| Crystal | System | Theory | Remark | Depth of the defect donor level below the conduction band edge (DD-RSH-CAM functional) [eV] | Deepest defect level from the nearest band edge (DD-RSH-CAM) [eV] |
|---|---|---|---|---|---|
| rhombohedral Al4C3 | point defect N_C | a hydrogen-like model (on r2SCAN's band mass) | a hydrogen-like estimate | 0.02 | 0.02 |